- CaMgTe₂Mo₂O₁₂ in P4̄: DFT-LDA (remark: doubtful: it includes the strain energy of another functional's geometry) E_mix (ref. MgTeMoO₆ and CaTeMoO₆, both P21212) -2.278 meV atom⁻¹